| crystal | space group | method | remark | result |
|---|---|---|---|---|
| Ca2AlGaO5 | Cm | SevenNet-l3i5 (machine-learned potential) | - | Hill-averaged shear modulus G_H 59.49 GPa; E_VRH 153.6 GPa; highest phonon frequency at q = 0 for the cell used in the calculation 767.7 cm-1; ΔH_mix relative to Ca2Al2O5 (Fmmm) and Ca2Ga2O5 (Fmmm) 2.072 meV per atom; Poisson's ratio ν_H in the Hill approximation 0.291; v_L (polycrystal) 7.207 km/s |
| Ba2PbV6O18 | C222 | MACE-MPA-0 (machine-learned potential) | - | Hill-averaged shear modulus G_H 17.95 GPa; E_VRH 47.85 GPa; highest phonon frequency at q = 0 for the cell used in the calculation 955.2 cm-1; Poisson's ratio ν_H in the Hill approximation 0.333; v_L (polycrystal) 4.207 km/s; isotropic aggregate V_S 2.104 km/s |
| Sr4PbS5 | I4/m | MACE-MPA-0 (machine-learned potential) | - | Hill-averaged shear modulus G_H 30.20 GPa; E_VRH 75.16 GPa; C11 99.98 GPa; C12 26.00 GPa; C13 20.14 GPa; C33 108.1 GPa |
| BaInBO3F2 | P63/m | DFT (PBEsol) | - | Hill-averaged shear modulus G_H 30.99 GPa; E_VRH 80.78 GPa; C11 133.7 GPa; C12 82.20 GPa; C13 32.71 GPa |
| TaPt | P4/nmm | EAM (force field) | doubtful: it relaxed to a cell whose proportions differ from the given one's by over 8% | Hill-averaged shear modulus G_H 44.74 GPa; E_VRH 124.5 GPa; C11 215.2 GPa; C12 175.2 GPa; C13 180.3 GPa; C33 219.7 GPa |
| Mg3Sb2O8 | R-3m | DFT (PBEsol) | - | Hill-averaged shear modulus G_H 51.68 GPa; E_VRH 134.8 GPa; C11 193.7 GPa; C12 69.29 GPa; C13 73.89 GPa |
| ScAlPAs | Cm | PET-OMat-S (machine-learned potential) | - | Hill-averaged shear modulus G_H 15.11 GPa; E_VRH 42.00 GPa; Poisson's ratio ν_H in the Hill approximation 0.390; v_L (polycrystal) 5.291 km/s; isotropic aggregate V_S 2.250 km/s; elastic Debye temperature θ_D 259.9 K |
| KMgN3O6 | R3 | SevenNet-0 (machine-learned potential) | - | Hill-averaged shear modulus G_H 9.67 GPa; E_VRH 25.32 GPa; C11 31.27 GPa; C12 14.58 GPa; C13 18.16 GPa; C33 36.10 GPa |
| SrHfNb2O8 | P-3m1 | PET-OMat-S (machine-learned potential) | - | Hill-averaged shear modulus G_H 24.92 GPa; E_VRH 66.76 GPa; C11 121.3 GPa; C12 75.58 GPa; C13 36.87 GPa; C33 98.26 GPa |
| CsRb2YI6 | R3 | DFT (PBEsol) | - | Hill-averaged shear modulus G_H 2.66 GPa; E_VRH 7.28 GPa; C11 15.31 GPa; C12 10.59 GPa; C13 7.52 GPa |
| Sr2SSe | R-3m | PET-OMAD-S (machine-learned potential) | - | Hill-averaged shear modulus G_H 29.48 GPa; E_VRH 73.57 GPa; C11 85.24 GPa; C12 26.21 GPa; C13 34.15 GPa; C33 78.13 GPa |
| Ti2AgAl8 | P4/mmm | EAM (force field) | - | Hill-averaged shear modulus G_H 25.21 GPa; E_VRH 67.68 GPa; C11 94.63 GPa; C12 59.53 GPa; C13 60.43 GPa; C33 93.93 GPa |
| HfTiNbPd | P4mm | SevenNet-0 (machine-learned potential) | doubtful: it relaxed to a cell whose proportions differ from the given one's by over 8% | Hill-averaged shear modulus G_H 17.37 GPa; E_VRH 50.21 GPa; C11 175.7 GPa; C12 148.6 GPa; C13 142.7 GPa; C33 156.1 GPa |
| ordered InP0.2Sb0.8 | Imm2 | PET-MAD-S 1.6 (machine-learned potential) | - | Hill-averaged shear modulus G_H 21.77 GPa; E_VRH 56.42 GPa; Poisson's ratio ν_H in the Hill approximation 0.296; calculated Vickers hardness (empirical relation) 3.287 GPa; v_L (polycrystal) 3.692 km/s; isotropic aggregate V_S 1.987 km/s |
| CsKLiP | R3m | DFT (PBEsol) | - | Hill-averaged shear modulus G_H 3.80 GPa; E_VRH 9.41 GPa; C11 28.62 GPa; C12 5.83 GPa; C13 2.83 GPa; C33 2.72 GPa |
| Sr3MgIn2 | P4/mmm | PET-OMat-S (machine-learned potential) | - | Hill-averaged shear modulus G_H 17.81 GPa; E_VRH 43.45 GPa; C11 41.91 GPa; C12 17.62 GPa; C13 18.62 GPa; C33 39.26 GPa |